Computed values

* silicon, Mn_Si, charge -1, spin 2, about Cs symmetry, nucleus: Si with 4 Si at 2.32 to 2.36 Å, 3.92 Å from the atom with the most spin, mean of 2 alike: r2SCAN on HSE06 geometries (remark: may be spin-contaminated; the isotropic part lacks core polarization) isotropic ²⁹Si hyperfine coupling a -6.05 MHz, axial ²⁹Si hyperfine coupling b (A∥ = a + 2b) -0.63 MHz